Computed values

When an In atom (bonded to 6 O at 2.09 to 2.43 Å) in low-density amorphous InGaZnO$_{4}$ (5.53 g/cm³) (defect-free quenched configuration #4) is calculated with LAK on r2SCAN geometries (remark: such values missed their lab check, which had only other elements; a learned potential made the glass), the quadrupole coupling constant C_Q of ¹¹⁵In is 220 MHz.